DFT results

At the DFT (PBEsol) level, silicon on the aluminum site (Si<sub>Al</sub>) in TiCu<sub>6</sub>Al in Pmm2 (sublattice concentration 1/4) shows a substitution energy of 0.63 eV. According to r2SCAN meta-GGA, nitrogen on the carbon site (N<sub>C</sub>) in YAlCO in R-3m (sublattice concentration 1/8) (remark: doubtful) has a substitution energy of -1.73 eV. According to PBEsol+D3(BJ), copper on the mercury site (Cu<sub>Hg</sub>) (next to 3 S and 1 Te) in ordered Cd<sub>0.5</sub>Hg<sub>0.5</sub>S<sub>0.75</sub>Te<sub>0.25</sub> in Pm (sublattice concentration 1/8) (remark: doubtful: it includes the strain energy of another functional's geometry) has a substitution energy of 0.68 eV. At the BEEF-vdW level, tantalum on the hafnium site (Ta<sub>Hf</sub>) in HfGe<sub>2</sub> in P3<sub>2</sub>12 (sublattice concentration 1/9) (remark: doubtful: it includes the strain energy of another functional's geometry) shows a substitution energy of 0.58 eV. According to PET-OMat-S (machine-learned potential), cobalt on the platinum site (Co<sub>Pt</sub>) in Zr<sub>4</sub>PtCu in P4/mmm (sublattice concentration 1/4) has a substitution energy of 1.52 eV. At the MACE-MPA-0 (machine-learned potential) level, Al substituting for Zn (site 4 of 4) in Be2Zn4SeTe5 in Cm (1 in 12) shows a substitution energy of 0.03 eV. According to SOGGA, germanium on the silicon site (Ge<sub>Si</sub>) in SrZnSi in P6<sub>3</sub>/mmc (sublattice concentration 1/8) (remark: doubtful: it includes the strain energy of another functional's geometry) has a substitution energy of -0.27 eV. At the MS0 level, vanadium on the chromium site in Sc<sub>2</sub>CrH<sub>6</sub> in Fm-3m (sublattice concentration 1/4) shows a substitution energy of 0.90 eV. According to DFT (PBEsol), zinc on the silver site (Zn<sub>Ag</sub>) in AgCu<sub>7</sub> in Fmmm (sublattice concentration 1/4) has a substitution energy of -0.69 eV. According to DFT (PBEsol), indium on the cobalt site (In<sub>Co</sub>) in Co<sub>3</sub>Si in P6<sub>3</sub>/mmc (sublattice concentration 1/18) has a substitution energy of 2.19 eV. At the PET-MAD-S 1.6 (machine-learned potential) level, arsenic on the germanium site (As<sub>Ge</sub>) (site 4 of 9) in SnGe<sub>9</sub>Si<sub>2</sub> in Cm (sublattice concentration 1/27) shows a substitution energy of 0.36 eV. According to r2SCAN+SOC, platinum on the ruthenium site (Pt<sub>Ru</sub>) in RuO<sub>2</sub> in Pa-3 (sublattice concentration 1/8) has a substitution energy of 1.51 eV. At the optPBE-vdW level, mercury on the gold site (Hg<sub>Au</sub>) in Sr<sub>2</sub>AuGa<sub>4</sub>Ge<sub>3</sub> in P-4m2 (sublattice concentration 1/4) (remark: doubtful: it includes the strain energy of another functional's geometry) shows a substitution energy of 0.80 eV. At the DFT (PBEsol) level, copper on the magnesium site (Cu<sub>Mg</sub>) (site 2 of 2) in ordered Mg<sub>0.75</sub>Cd<sub>0.125</sub>Zn<sub>0.125</sub>O in Cmmm (sublattice concentration 1/12) shows a substitution energy of 4.89 eV. According to rev-vdW-DF2, In substituting for Sn (4-fold site) in Sr2Ag4GaSn3 in C222 (1 in 9) (remark: doubtful: it includes the strain energy of another functional's geometry) has a substitution energy of 0.05 eV. According to DFT (PBEsol), silver on the cadmium site (Ag<sub>Cd</sub>) in ordered Mg<sub>0.25</sub>Cd<sub>0.25</sub>Zn<sub>0.5</sub>S in P3m1 (sublattice concentration 1/4) has a substitution energy of 1.71 eV.